ScPO4 [I-4], +0.8% biaxial strain in the (001) plane
functional: PBE
εzz (z normal to the (001) plane): -1.263 %

FeGa2Te4 [P-42m, #111], under biaxial strain of +1% in the (001) plane
functional: PBE
εzz (z normal to the (001) plane): -0.997 %

RbCuAlN2 [P-4m2, #115], under biaxial strain of +1% in the (001) plane
functional: PBEsol
εzz (z normal to the (001) plane): -0.568 %

ZrSiO4 (zirconium silicate) [I4_1/amd, #141], under biaxial strain of +0.75% in the (001) plane
functional: PBEsol
εzz (z normal to the (001) plane): -0.466 %

ordered BaZr0.5Ti0.5O3 [P4mm, #99], under biaxial strain of +1.5% in the (001) plane
functional: PBEsol
εzz (z normal to the (001) plane): -1.065 %

Sr2GaTaO6 (strontium gallium tantalate) [I4/m, #87], under biaxial strain of +1% in the (001) plane
functional: PBE
εzz (z normal to the (001) plane): -0.860 %

tetragonal PbTiO3 [P4mm], +1.5% biaxial strain in the (001) plane
functional: PBEsol
εzz (z normal to the (001) plane): -3.353 %

MnFe2Ni3 [P4/mmm, #123], under biaxial strain of -0.5% in the (001) plane
functional: PBEsol
εzz (z normal to the (001) plane): 0.499 %

HgBa2CuO4 [P4/mmm, #123], under biaxial strain of -1.5% in the (001) plane
functional: LDA
εzz (z normal to the (001) plane): 1.174 %

GeHf5N8 [I-4, #82], under biaxial strain of +2% in the (001) plane
functional: PBE
εzz (z normal to the (001) plane): -0.844 %

LaSi2NbO8 [I-4m2, #119], under biaxial strain of +1.5% in the (001) plane
functional: PBE
εzz (z normal to the (001) plane): -0.782 %

CuO (cupric oxide) [P4_2/mmc, #131], under biaxial strain of -1.5% in the (001) plane
functional: PBE
εzz (z normal to the (001) plane): 1.175 %

ordered In0.8Ga0.2P0.2As0.8 [I4mm, #107], under biaxial strain of +1.5% in the (001) plane
functional: PBE
εzz (z normal to the (001) plane): -0.689 %

BaSrZr2O6 [P4/mmm], -3% biaxial strain in the (001) plane
functional: LDA
εzz (z normal to the (001) plane): 1.546 %

MnZn3 [P4/mmm, #123], under biaxial strain of +0.8% in the (001) plane
functional: PBEsol
εzz (z normal to the (001) plane): -0.841 %

ordered Cd0.2Mg0.8O [I-4m2, #119], under biaxial strain of +0.8% in the (001) plane
functional: r2SCAN
εzz (z normal to the (001) plane): -1.266 %

K2NaCl3 [I4/mmm, #139], under biaxial strain of -2% in the (001) plane
functional: PBE
εzz (z normal to the (001) plane): 0.763 %

RbCu4Te3 [P4/mmm, #123], under biaxial strain of +1.5% in the (001) plane
functional: r2SCAN
εzz (z normal to the (001) plane): -2.097 %

ordered SrHf0.5Ti0.5O3 [Amm2, #38], under biaxial strain of -1.5% in the (001) plane
functional: r2SCAN
εzz (z normal to the (001) plane): 1.147 %

ordered Sr0.5Ba0.5TiO3 [P4/mmm, #123], under biaxial strain of -2% in the (001) plane
functional: PBEsol
εzz (z normal to the (001) plane): 1.369 %

stannite Cu2CdGeSe4 [I-42m], -3.6% biaxial strain in the (001) plane
functional: r2SCAN
εzz (z normal to the (001) plane): 4.808 %

ZrCuSi2 [P4/nmm, #129], under biaxial strain of -3% in the (001) plane
functional: PBE
εzz (z normal to the (001) plane): 3.302 %

FePdNiPt [P4/mmm, #123], under biaxial strain of +1.2% in the (001) plane
functional: PBEsol
εzz (z normal to the (001) plane): -1.553 %

Ni5Pd3 [I4/mmm, #139], under biaxial strain of -0.5% in the (001) plane
functional: PBE
εzz (z normal to the (001) plane): 0.680 %